Computed values

LiBaSbSe3 in Pbam, No. 55 by HSE06 => calculated smallest direct gap 2.23 eV, calculated band gap including spin-orbit coupling 2.11 eV, calculated minimum vertical band gap in the presence of SOC 2.11 eV
Ag10In6Ga in P-31m, No. 162 by r²SCAN => optical absorption per unit volume of a small spherical particle in water between 400 and 700 nm 11 μm²/μm³, optical absorption per unit volume of a small spherical particle in water between 700 and 1350 nm 2.4 μm²/μm³
Sn(AsO4)(OH) in P-1, No. 2 by r²SCAN => conduction-band density-of-states effective mass 0.42 m0, conduction-band effective DOS at room temperature 6.9e+18 per cm³, energy separation between the two lowest conduction bands 2.49 eV, valence-band hole effective mass 2.8 m0, DOS effective mass m*_DOS (holes) 2.7 m0, effective DOS N_v (T = 300 K) 1.1e+20 per cm³
InGaSiF6 in P3m1 by r²SCAN => effective mass of conduction electrons within the a–b plane 2.0 m0, electron effective mass along the c axis 1.2 m0
Sc3Ga2Ge3 in I4cm by r²SCAN => Ge 4s orbital occupancy per atom 1.4, occupied Ge 4s band centre relative to E_F -8.60 eV, Ge 4p orbital occupancy per atom 2.9, occupied Ge 4p band centre relative to E_F -2.97 eV
Ca2PtGa12 in P4/mmm by r²SCAN => ρλ along the worst axis 68.6 ×10⁻¹⁶ Ω m²
PtSO4 in I222, No. 23 by HSE06 => calculated energy band gap 3.59 eV
Na3Ba2PaS6 in C2/m, No. 12 by r²SCAN+rVV10 shifted to the HSE06 gap => RI (long-wavelength limit) 2.13, ε_∞ 4.54, real part of the complex refractive index at 589 nm 2.23, Δn(λ → ∞) 0.064, birefringence (λ = 589 nm) 0.071, ν_d 14
La3Ir2Cu4 in C2/m, No. 12 by r²SCAN => C44 19.8 GPa, C55 27.6 GPa, C66 21.0 GPa, C15 -8.8 GPa, C25 -21.1 GPa, C35 -10.0 GPa
LaEuBr4 in C2/c, No. 15 by r²SCAN+rVV10 => saturation magnetisation μ_0M_s 0.44 T, electron spin polarisation at ε_F 3 %
Zr2Ga3Al3 in Pmmm by r²SCAN => ρλ along the worst axis 11.1 ×10⁻¹⁶ Ω m²
CaAu2Bi in Fm-3m by r²SCAN => electronic density of states N(E_F) with SO coupling 0.59 per eV per atom
PrTe2Se in Cmcm, No. 63 by r²SCAN+rVV10 => reflectance trough wavelength 410 nm, dip reflectance 23 %
Ba4MgIr3O12 in R-3m, No. 166 by r²SCAN => plasma frequency ω_p 0.76 eV, root mean square (RMS) electron velocity on the Fermi surface 0.66 ×10⁵ m/s, figure of merit ρ_0λ 62.3 ×10⁻¹⁶ Ω m², lowest plasma frequency ω_p 0.68 eV, maximum plasma frequency 0.79 eV, product of resistivity and electron mean free path along the most favourable axis 58.1 ×10⁻¹⁶ Ω m²
Ti4Ge2CN in P-3m1, No. 164 by r²SCAN => CIELAB lightness L* 76, CIE 1976 a* coordinate 0.00, b* coordinate in CIELAB colour space 3, CIELAB chroma 3
CsRbNbF6 in P-31c, No. 163 by r²SCAN => V/N 21.1 A^3/atom
Rb2NaAmI6 in R-3m, No. 166 by r²SCAN+rVV10 => Na–I nearest-neighbor distance 3.04 Å, Am–I nearest-neighbor distance 3.05 Å, Rb–I nearest-neighbor distance 4.15 Å
SrRh4In2Ge4 in I-42m, No. 121 by r²SCAN => shear modulus G 67.1 GPa, E 171 GPa, Poisson ratio 0.27, mass per unit volume 8.09 g/cm^3, bulk modulus B 125 GPa, universal elastic anisotropy index 0.20
SrPdGa in P63/mmc, No. 194 by r²SCAN => mean Bader effective charge Q_B of Sr 1.38 e, mean Bader effective charge Q_B of Pd -1.21 e, mean Bader effective charge Q_B of Ga -0.17 e
Li2Dy2ZrS6 in C2/m, No. 12 by r²SCAN shifted to the HSE06 gap => refractive index n for 589 nm light polarised normal to (001) 2.47, refractive index n_a at 589 nm 2.68, real part of the refractive index for E ∥ b at 589 nm 2.70
VHI4 in C2/c, No. 15 by r²SCAN+U+rVV10 => magnitude of the H quadrupole coupling constant 0.029 MHz, highest zero-field quadrupole resonance frequency of the H nuclei 0.022 MHz
V4Ru4Pt5 in I4/m, No. 87 by r²SCAN => electronic density of states N(E_F) with SO coupling 0.78 per eV per atom, atomisation energy per atom including spin-orbit effects 5.63 eV atom⁻¹
GaBi in P4/nmm, No. 129 by r²SCAN+rVV10 => occupied Bi 6p band centre relative to E_F -2.92 eV
PmSnSbO6 in P-31c, No. 163 by r²SCAN => hole eff. mass (ab plane) 7.7 m0, m_h* (∥ c) 3.7 m0
LaPtCu in P-6m2, No. 187 by r²SCAN => La 5d orbital occupancy per atom 2.1, occupied La 5d band centre relative to E_F -2.95 eV, La 4f orbital occupancy per atom 0.2, occupied La 4f band centre relative to E_F -2.46 eV, Pt 5d orbital occupancy per atom 9.1, occupied Pt 5d band centre relative to E_F -3.36 eV
NaCaBeF5 in C2/c by r²SCAN => formation energy -3.62 eV atom⁻¹
CaBi2TiO6 in R3, No. 146 by r²SCAN => average Bader volume of Ca 11.3 Å³, average Bader volume of Bi 19.2 Å³, average Bader volume of Ti 7.2 Å³, average Bader volume of O 14.0 Å³
BiTeO4 in C2, No. 5 by r²SCAN => bulk modulus 82 GPa
Ti4Ni15Sb in P4/mmm by r²SCAN => Ni–Ni nearest-neighbor distance 2.51 Å, Ti–Ni nearest-neighbor distance 2.51 Å, Ni–Sb nearest-neighbor distance 2.54 Å
Ca2(BO3)(OH)·H2O in P1, No. 1 by r²SCAN => hole mass m_h at 3 degrees from [1−10] 2.3 m0
CaLaIr4Ga4 in P4/mmm, No. 123 by r²SCAN => mean Bader effective charge Q_B of Ca 1.46 e, mean Bader effective charge Q_B of La 1.66 e, mean Bader effective charge Q_B of Ir -1.03 e, mean Bader effective charge Q_B of Ga 0.24 e
La3Pd2Ag4 in C2/m, No. 12 by r²SCAN => unscreened intraband plasma energy 3.38 eV, lowest bare plasma energy over all polarisations 3.05 eV, lowest plasmon frequency 10.35 eV, −Re(ε)/Im(ε) at a wavelength of 633 nm 0.36, solar absorptance α_s (opaque) 42 %, luminous transmittance of a 10 nm thick film 39 %